Simulation summary

Compound; Space group; Theory; Formation energy [eV/atom]
Mg2Pd2Pt4B; No. 139; r2SCAN; -0.69
In2SnGeTe4; P2/m; r2SCAN+rVV10; -0.25
MgZr5Zn3; No. 193; r2SCAN; -0.19
CaC2O4N4H6; No. 14; r2SCAN+rVV10; -0.92
KCdZnF6; No. 149; r2SCAN; -2.34
CrGa2Sb2; No. 72; r2SCAN; -0.08
GaSiP3; No. 62; r2SCAN; -0.20
C18H12F4MnN2O6; No. 2; r2SCAN+rVV10; -0.54
LiCdInF6; No. 102; r2SCAN; -2.77
TiRuZn4; No. 216; r2SCAN; -0.30
K2MgPuCl6; No. 14; r2SCAN+U; -2.22
Ba3Pd4Zn2; No. 12; r2SCAN; -0.55
Y2Pd4SnGe3; P-4m2; r2SCAN; -0.78
AcSbOSe2; No. 129; r2SCAN+rVV10; -1.86
SrCa2IrO6; No. 14; r2SCAN; -2.29
LaPd5P2; No. 71; r2SCAN; -0.83